Simulation summary

PBEsol predicts that a sheet of Hf3TiS8 (+1.5% biaxial strain in its plane) has an energy relative to the unstrained cell of 4.862 meV/atom and a mean in-plane stress, positive in tension of 1.387 N/m.
vdW-DF predicts that rhombohedral Al₄CuCo₂ [R3̄m] has a density of states within about 0.2 eV of the Fermi level of 0.339 states/eV per atom.